formula & case & method & ¹³C Fermi contact term a [MHz] & axial component b of the carbon-13 hyperfine tensor (A∥ = a + 2b) [MHz] & site spin magnetisation (Voronoi-cell integration) [electrons] \\
\hline
diamond (C) & complex of a substitutional magnesium dopant and a substitutional nitrogen dopant, charge +1, spin 1, about C3v symmetry, nucleus: C with 3 C at 1.48 to 1.49 Å and 1 Mg at 1.87 Å, with the most spin, mean of 3 alike & DD-PBE0 on HSE06 geometries & 26.5 & 24.5 & 0.394 \\